Simulation summary

Ba6MgPbO2 (Fm-3m) by PBEsol (remark: doubtful) → alloy formation enthalpy from the Pm-3m parent compounds Ba3MgO and Ba3PbO 25.42 meV atom⁻¹